Crystal & Case & Theory & Result \\
\hline
P21/c-phase ZrO$_{2}$ with an uncompensated oxygen-vacancy concentration of 1.56% of oxygen sites & constrained to polar-phase (001) (ε$_{biaxial}$ = 0%), own most stable orientation, Zr$_{32}$O$_{63}$ per cell & r2SCAN+rVV10 & average Born effective charge of Zr 5.26 e; average Born effective charge of O -2.67 e \\
P42/nmc tetragonal modification of ZrO$_{2}$ & -2% biaxial strain relative to the polar phase's (111) plane, lowest-energy orientation for this phase & r2SCAN+rVV10 & average Born effective charge of Zr 5.44 e; average Born effective charge of O -2.72 e \\
nitrogen-doped t-ZrO$_{2}$ (P42/nmc), anion-site dopant fraction 3.12%, compensating oxygen-vacancy fraction 1.56% of O sites & constrained to polar-phase (001) (ε$_{biaxial}$ = -2%), own most stable orientation, Zr$_{32}$O$_{61}$N$_{2}$ per cell & r2SCAN+rVV10 & average Born effective charge of Zr 5.43 e; average Born effective charge of O -2.74 e; average Born effective charge of N -3.38 e \\
polar orthorhombic (Pca21) ZrO2 with uncompensated vacancies on 3.12% of the O sites & (111) film at +2% biaxial strain, Zr32O62 cell & r2SCAN+rVV10 & average Born effective charge of Zr 5.29 e; average Born effective charge of O -2.73 e \\